Crystal  Symmetry  System  Method  Theoretical band gap [eV]  observed
hexagonal La2Sc2Si3  No. 187  -  DFT (PBE)  0.0  -
orthorhombic titanium monosilicide  No. 65  +2% isotropic strain within the (001) plane  DFT (PBE)  0.0  unstrained TiSi (Pnma): band gap 0 eV (metallic, no gap)
NbTiMoN3  Amm2  -1.6% biaxial strain in the (001) plane  DFT (PBEsol)  0.0  -
SnSSe  -  two-dimensional crystal, +3% in-plane biaxial strain  HSE06@PBE  1.8  -